Computed values

With HISS, we obtain for Nb2CrMn (space group Fm-3m, no. 225) (+2% uniaxial strain along [001], other dimensions held) a density of states N(E) averaged over approximately EF ± 0.2 eV of 0.505 states/eV per atom, an average electron speed at the Fermi level of 5.792 10⁵ m/s, an E_strained − E_unstrained of 7.859 meV/atom and a uniaxial stress (tension positive) of 8.627 GPa. With rev-vdW-DF2, we obtain for HfZr4 (space group I4/m, no. 87) a density of states N(E) averaged over approximately EF ± 0.2 eV of 1.522 states/eV per atom.